Calculated properties

Within r²SCAN+rVV10, rock salt Al0.75Sc0.25N with Be on 12.5% of the cation sites and compensating vacancies on 4.17% of the N sites (stress-free, one quasi-random Al30Sc12Be6N46 cell) (remark: this method missed its lab check) is found to have an energy relative to the wurtzite phase of 123.8 meV per formula unit.
Within r2SCAN, rock-salt GaN with 12.5% Ti substitution and 4.17% compensating cation vacancies (both per cation site) (relaxed lattice parameters and positions (zero stress), one Ga40Ti6N48 SQS, no configurational averaging) (remark: the same calculation in r2SCAN+rVV10 missed its lab check) is found to have an energy relative to the wurtzite phase of 682.0 meV per formula unit.
AlN:Zn,Ti (12.5 and 12.5 cat%, respectively), layered hexagonal structure with the layers fixed flat (relaxed lattice parameters and positions (zero stress), one Al36Zn6Ti6N48 SQS, no configurational averaging) was studied in r²SCAN+rVV10 (remark: not checked against measurements), where its energy relative to the wurtzite phase equals 154.9 meV per formula unit.
Within PBEsol, rock salt AlN with Ca on 33.3% of the cation sites and Ta on 16.7% of the cation sites (stress-free, one quasi-random Al24Ca16Ta8N48 cell) (remark: the same calculation in r2SCAN+rVV10 missed its lab check) is found to have an energy relative to the wurtzite phase of 12.5 meV per formula unit.